Crystal, System, Functional, Remark, Mean length of the stretching bonds [Å], Cartesian force constant between the bond's two atoms (along the bond) [eV/Å²], Share of the named motion in the band [%]
α-cristobalite SiO2(101) with 4.9 single silanols per nm², "band of the symmetric Hf-N stretch of N bonded to two C and Hf (mixed with the rock of CH3 bonded to N; symmetric N-C stretch of CH3 bonded to N; one mode per cell) at the reacting site after the step Mg-O-H* + Hf(NMe2)4 → Mg-O-Hf(NMe2)3* + HNMe2 (earlier: MgCp2 binds at O-H and loses Cp as CpH, then H2O replaces the grafted group's Cp with OH, releasing CpH), 1.6 nm² cell", r2SCAN+rVV10, the product may have lower forms, 2.038, 18.6, 44